Calculated properties

crystal, symmetry, functional, result
Cs2WBrF6, C2/m, r2SCAN+U, "sizes of spin moments (with spin-orbit coupling, W) 0.43 μB; net spin moment (with spin-orbit coupling) 0.97 μB per formula unit"
CaLaCrTaO6, Pc, r2SCAN+U, "sizes of spin moments (with spin-orbit coupling, Cr) 3.05 μB"
YbCl3 (ytterbium chloride), P4_2/mnm, r2SCAN+rVV10, "sizes of spin moments (with spin-orbit coupling, Yb) 0.80 μB"
Np2I8Br, P1, r2SCAN+rVV10, "sizes of spin moments (with spin-orbit coupling, Np) 2.99 μB; net spin moment (with spin-orbit coupling) 0.92 μB per formula unit"
Na5PuO6 (sodium plutonium oxide), C2/m, r2SCAN+U, "sizes of spin moments (with spin-orbit coupling, Pu) 1.16 μB; net spin moment (with spin-orbit coupling) 0.97 μB per formula unit"
KCmTe2, R-3m, r2SCAN+rVV10, "sizes of spin moments (with spin-orbit coupling, Cm) 6.69 μB"
Na2ThPuTe4, P2/m, r2SCAN+rVV10, "sizes of spin moments (with spin-orbit coupling, Pu) 5.10 μB; net spin moment (with spin-orbit coupling) 5.77 μB per formula unit"
Tl2Sc2UTe6, C2/m, r2SCAN+rVV10, "sizes of spin moments (with spin-orbit coupling, U) 2.03 μB"
RaGdFe2O5, P4/mmm, r2SCAN+U, "sizes of spin moments (with spin-orbit coupling, Gd) 6.87 μB; sizes of spin moments (with spin-orbit coupling, Fe) 3.69 μB"
AcCr3(BO3)4, R32, r2SCAN+U, "sizes of spin moments (with spin-orbit coupling, Cr) 2.41 μB; net spin moment (with spin-orbit coupling) 3.00 μB per formula unit"
Tl4Ce3ScS8 (thallium cerium scandium sulfide), R-3m, r2SCAN+rVV10, "sizes of spin moments (with spin-orbit coupling, Ce) 0.97 μB; net spin moment (with spin-orbit coupling) 2.97 μB per formula unit"
KHgF6 (potassium mercury fluoride), P-1, r2SCAN meta-GGA, "sizes of spin moments (with spin-orbit coupling, Hg) 0.21 μB"
Tl2RhCl6 (thallium rhodium chloride), R-3, r2SCAN+rVV10, "sizes of spin moments (with spin-orbit coupling, Rh) 0.31 μB; net spin moment (with spin-orbit coupling) 0.79 μB per formula unit"
RhPd2Pt, P4/mmm, r2SCAN meta-GGA, "sizes of spin moments (with spin-orbit coupling, Rh) 1.21 μB; sizes of spin moments (with spin-orbit coupling, Pd) 0.41 μB; sizes of spin moments (with spin-orbit coupling, Pt) 0.23 μB; net spin moment (with spin-orbit coupling) 2.18 μB per formula unit"
Tl2Mn2NpSe4 (thallium manganese neptunium selenide), C2/m, r2SCAN+rVV10, "sizes of spin moments (with spin-orbit coupling, Mn) 3.95 μB; sizes of spin moments (with spin-orbit coupling, Np) 3.56 μB"
RbBeCmF6, P2_1/m, r2SCAN meta-GGA, "sizes of spin moments (with spin-orbit coupling, Cm) 6.28 μB"